r2SCAN predicts that orthorhombic In3P2Sb (space group C222) has a calculated electronic band gap of 0.2 eV.